DFT results

We ran revPBE on ordered TiSi₀.₅Ge₀.₅ in P6̄m2, hexagonal and found that its mean magnitude of the group velocity on the Fermi surface is 3.141 10⁵ m/s. When AgInTe₂ in R3m, rhombohedral is calculated with PBE (remark: doubtful), the mean magnitude of the group velocity on the Fermi surface is 3.264 10⁵ m/s. We ran LDA on Zr₂Au in I4/mmm, tetragonal and found that its mean magnitude of the group velocity on the Fermi surface is 4.189 10⁵ m/s. When HfCd in P4/nmm, tetragonal is calculated with r2SCAN+D3(BJ) (remark: doubtful), the mean magnitude of the group velocity on the Fermi surface is 4.896 10⁵ m/s. We ran r2SCAN+D3(BJ)-ATM on In₂CO in R3m, rhombohedral (remark: doubtful) and found that its mean magnitude of the group velocity on the Fermi surface is 3.764 10⁵ m/s. We ran PBE on α-Co in P6₃/mmc, hexagonal (remark: doubtful) and found that its mean magnitude of the group velocity on the Fermi surface is 3.489 10⁵ m/s. We ran LDA on L10 NiCu in P4/mmm, tetragonal and found that its mean magnitude of the group velocity on the Fermi surface is 2.993 10⁵ m/s. When EuSrO₂ in P4/mmm, tetragonal is calculated with r2SCAN, the mean magnitude of the group velocity on the Fermi surface is 1.194 10⁵ m/s and the maximum spin magnetic moment on a single atom is 6.682 Bohr magnetons. We ran PBE on PtCoOSe in R3m, rhombohedral and found that its mean magnitude of the group velocity on the Fermi surface is 3.085 10⁵ m/s. We ran PBE on InGaNAs in R3m, rhombohedral (remark: doubtful) and found that its mean magnitude of the group velocity on the Fermi surface is 3.675 10⁵ m/s. When Cu₃Ni in Pm3̄m, cubic is calculated with r2SCAN (remark: doubtful), the mean magnitude of the group velocity on the Fermi surface is 5.212 10⁵ m/s. When beta-ZrSi in Cmcm, orthorhombic is calculated with PBEsol (remark: doubtful), the mean magnitude of the group velocity on the Fermi surface is 4.869 10⁵ m/s. When SrSi in Cmcm, orthorhombic is calculated with rev-vdW-DF2 (remark: doubtful), the mean magnitude of the group velocity on the Fermi surface is 3.729 10⁵ m/s. When InPN₂ in P3m1, trigonal is calculated with PBE+D3(BJ) (remark: doubtful), the mean magnitude of the group velocity on the Fermi surface is 4.843 10⁵ m/s. We ran PBE on B33 NiTi (remark: doubtful) and found that its mean magnitude of the group velocity on the Fermi surface is 2.055 10⁵ m/s. When Heusler FeCo2Ge in Fm-3m is calculated with PBEsol, the mean magnitude of the group velocity on the Fermi surface is 2.754 10⁵ m/s and the maximum spin magnetic moment on a single atom is 2.829 Bohr magnetons.